DFT results

LDA gives TiO2 in the α-PbO2 structure with 1 Ti replaced by Pb and 1 oxygen vacancy in a cell of 12 formula units (minimum-energy configuration among those examined, at zero applied stress) (remark: the same calculation in r2SCAN+rVV10 missed its lab check; the rutile cell is partly reconstructed; the rutile cell can't hold a distortion that may lower it; the α-PbO2-type cell is partly reconstructed; these methods wrongly put other TiO2 phases below rutile; the α-PbO2-type cell's phonons weren't tested) an energy relative to rutile of -60.3 meV per formula unit.

rev-vdW-DF2//r2SCAN+rVV10 gives the reaction N-H* + SiH(NMe2)3 → N-SiH(NMe2)2* + HNMe2 (first ligand exchange) on dimerized silicon (100)-(2×1) whose dimers each carry one hydrogen atom and one NH2 group, the latter always on the same side of the row (in-plane supercell area of 1.18 nm²) (remark: r2SCAN+rVV10 missed its lab check on barriers) an activation energy from the adsorbed state of 1.14 eV, a ΔE‡ relative to separated reactants of 0.54 eV, a reverse activation energy relative to the adsorbed products of 1.26 eV and an overall barrier for reaction and desorption, taken as the largest uphill energy difference from any earlier to any later state of 1.14 eV.

r2SCAN + Landauer transport predicts that Mg at the Σ5 (210)[001] symmetric tilt grain boundary in fcc Ir (substituting for Ir, 6.05 solute atoms per nm²) (remark: this method missed its lab check on pure metals' clean boundaries; may not be converged) has a solute-induced increase in specific grain boundary resistance of 0.507 fΩ m², a resistance-area product of 0.963 fΩ m², an electron reflection coefficient R (mean) of 66.4 % and a Landauer conductance per unit area of 0.6893 ×10¹⁵ S/m².

optB88-vdW//rev-vdW-DF2 predicts that SiI2OC(CH3)(CHC(CH3)(O)) adsorption on Co/Si-terminated CoSi(100) (remark: the same calculation in rev-vdW-DF2 missed its lab check; an adsorbate has partly split; some starts fell apart, so it may be short-lived) has a formation energy referenced to gas-phase CH4, H2O, SiH4, HI and H2 of -0.07 eV.

transition-state theory on optB88-vdW//r2SCAN+rVV10 (no better than guessing on published processes) gives the initial uptake of HfCl4 after the inhibitor 3-hexyne (100 Pa; a layer with a one-molecule gap in each cell wherever it stays) on bare platinum(111) versus amorphous SiO2, OH coverage 4.1 nm⁻² (precursor pressure of 10 Pa) (remark: r2SCAN+rVV10 missed its lab check on sticking probabilities; first steps on ideal surfaces, not a film's selectivity; one patch of a glass that a learned potential made; the limits are for a further step that takes 1 s or no time; the slab has a lower form; this approach missed its lab check on selectivity; uptake on Pt(111) may be too low) a lower limit of log_10[R_uptake(Pt(111))/R_uptake(SiO2)] at 150 °C of -7.4, a lower limit of log_10[R_uptake(Pt(111))/R_uptake(SiO2)] at 250 °C of -9.1, a lower limit of log_10[R_uptake(Pt(111))/R_uptake(SiO2)] at 350 °C of -10.2, an upper limit of log10(R_Pt(111)/R_SiO2) for uptake at 150 °C of 0.0, an upper limit of log10(R_Pt(111)/R_SiO2) for uptake at 250 °C of 0.0 and an upper limit of log10(R_Pt(111)/R_SiO2) for uptake at 350 °C of 0.0.

HSE06 gives the N_i defect in beta-Ga2O3 in C2/m, no. 12 (charge 0, spin 1/2, about C1 symmetry, nucleus: N with 1 O at 1.32 Å and 2 Ga at 1.89 to 1.94 Å, part of the defect and with the most spin) a spin-up minus spin-down p occupation in the atom's PAW sphere of 0.451 electrons.

r2SCAN gives an O vacancy with added 2 H near the interface of amorphous Al2O3 on β-Ga2O3(-201) (within non-crystalline Al2O3, 1.1 Å from interface no. 1) (remark: one site in one model; a lower structure may be missing; includes a wider rearrangement of the stack; not checked against measurements) a passivation reaction energy (negative if exothermic) exchanging atoms with H2 molecules (Fermi level at mid-gap of β-Ga2O3) of -0.60 eV.

ωB97M-V//ωB97X-D3(BJ) gives the gas-phase dissociation Ga(SiMe3)Cl2⁻ → GaCl2 + SiMe3⁻ (remark: not checked against measurements) an energy of dissociation at 0 K of 3.44 eV.

harmonic transition-state theory on RPBE//rev-vdW-DF2 gives the reaction CCCC* → 2 C2* on Si-terminated IrSi(011) (axes b < a < c) a log10(k_f/s⁻¹) at 200 °C of -5.0, a log10(k_f/s⁻¹) at 300 °C of -2.0, a log10(k_f/s⁻¹) at 400 °C of 0.2 and a log10 k_b (s⁻¹ per site, unit coverages) at 300 °C of 2.7.

ωB97M-V/SMD//B3LYP-D4 predicts that the Si-Si bond-breaking attack of HF2⁻(aq) on the Si(OH)2F-SiH3 cluster model of silicon (associative pathway, 3 additional explicit waters, etchant concentration 1 mol/L) (remark: this method missed its lab check) has a Gibbs free energy barrier at 25 °C (largest rise from the reactants or any preceding minimum) of 62.3 kJ/mol, a decadic logarithm of the Eyring–Polanyi rate per bond in s⁻¹ at 25 °C with etchant at 1 mol dm⁻³ of 1.9 and a log10 k_Eyring (second order, per bond, k in L mol⁻¹ s⁻¹, dilute limit, 25 °C) of 1.9.

r2SCAN+rVV10 predicts that the reaction Te (adatom) + As (top layer) → Te (top layer) + As (adatom) (an adatom's exchange into the top layer) on clean (110) surface of GaAs (A = 1.35 nm² per surface cell) (remark: not checked against measurements) has an E_rxn of 0.12 eV.

LDA gives an antiparallel bilayer of H-MoTe2 in AbA CbC stacking (bottom-up stacking notation, uppercase anions) (remark: not checked against measurements) an E − E(AbA BaB) of 61.70 meV per unit cell, a vdW gap d_vdW (atomic plane to atomic plane) of 3.550 angstrom, an ω_shear (rigid layers) of 9.2 1/cm and a rigid-layer breathing mode frequency of 20.5 1/cm.